Simulation summary

* Ta5 V2 [#166]: PBEsol+DMFT largest local d moment surviving at long times in the paramagnet 0.539 Bohr magnetons, largest instantaneous d-shell moment m$_{inst}$ 1.924 Bohr magnetons, quasiparticle mass renormalization 1.233
* LaRh2PdB [P4/mmm]: PBEsol+DMFT largest local d moment surviving at long times in the paramagnet 0.021 Bohr magnetons, largest instantaneous d-shell moment m$_{inst}$ 1.198 Bohr magnetons, quasiparticle mass renormalization 1.053
* Ti2Se [P63/mmc]: PBEsol+DMFT largest local d moment surviving at long times in the paramagnet 0.102 Bohr magnetons, largest instantaneous d-shell moment m$_{inst}$ 1.632 Bohr magnetons, quasiparticle mass renormalization 1.214
* Co8 Cr1 [#139]: PBEsol+DMFT largest local d moment surviving at long times in the paramagnet 0.452 Bohr magnetons, largest instantaneous d-shell moment m$_{inst}$ 2.092 Bohr magnetons, quasiparticle mass renormalization 1.790
* B2 zirconium cobalt [#221]: PBEsol+DMFT (remark: not the ground state) largest local d moment surviving at long times in the paramagnet 0.562 Bohr magnetons, largest instantaneous d-shell moment m$_{inst}$ 1.524 Bohr magnetons, quasiparticle mass renormalization 1.816
* Mn1 Ta3 [#123]: PBEsol+DMFT largest local d moment surviving at long times in the paramagnet 0.424 Bohr magnetons, largest instantaneous d-shell moment m$_{inst}$ 2.025 Bohr magnetons, quasiparticle mass renormalization 1.215
* Nb1 Pt1 Si1 [#186]: PBEsol+DMFT largest local d moment surviving at long times in the paramagnet 0.221 Bohr magnetons, largest instantaneous d-shell moment m$_{inst}$ 1.746 Bohr magnetons, quasiparticle mass renormalization 1.158
* rutile niobium dioxide, lattice fixed to that of MoO$_{2}$: PBEsol+DMFT largest local d moment surviving at long times in the paramagnet 0.367 Bohr magnetons, largest instantaneous d-shell moment m$_{inst}$ 1.484 Bohr magnetons, quasiparticle mass renormalization 1.441
* Pb2TiNbO6 [P4/mmm], +2% biaxial strain in the (001) plane: PBEsol+DMFT largest local d moment surviving at long times in the paramagnet 0.166 Bohr magnetons, largest instantaneous d-shell moment m$_{inst}$ 1.449 Bohr magnetons, quasiparticle mass renormalization 1.259
* Ni1 Pd2 Zn1 [#225]: PBEsol+DMFT largest local d moment surviving at long times in the paramagnet 0.834 Bohr magnetons, largest instantaneous d-shell moment m$_{inst}$ 1.025 Bohr magnetons, quasiparticle mass renormalization 8.160
* Ni3 V1 [#139], lattice fixed to that of TaNi$_{3}$: PBEsol+DMFT largest local d moment surviving at long times in the paramagnet 0.388 Bohr magnetons, largest instantaneous d-shell moment m$_{inst}$ 1.991 Bohr magnetons, quasiparticle mass renormalization 1.527
* CrPt5 [P4/mmm]: PBEsol+DMFT largest local d moment surviving at long times in the paramagnet 2.963 Bohr magnetons, largest instantaneous d-shell moment m$_{inst}$ 3.340 Bohr magnetons